Calculations on a Hg-on-Ag substitution in orthorhombic YbAgSe2 (No. 19) (sublattice concentration 1/8) with r²SCAN (remark: doubtful: two programs disagree under PBEsol) yield a DOS within ~0.4 eV of EF of 2.935 states/eV per atom.

With r²SCAN, we obtain for a neutral Ru antisite on the Si site in tetragonal Hf2RuSi2 (No. 127) (calculated in a cell of 30 atoms) a DOS within ~0.4 eV of EF of 0.424 states/eV per atom.

With r²SCAN, we obtain for Pd2AgCuIn (R3m) a DOS within ~0.4 eV of EF of 0.457 states/eV per atom.

Calculations on a Mn-on-Ge substitution in tetragonal WGe2 (No. 139) (sublattice concentration 1/18) with r²SCAN yield a DOS within ~0.4 eV of EF of 0.260 states/eV per atom, a spin polarisation near the Fermi level of 20.29 %, a cell spin magnetic moment of 3.615 μB and a maximum spin magnetic moment on a single atom of 3.717 μB.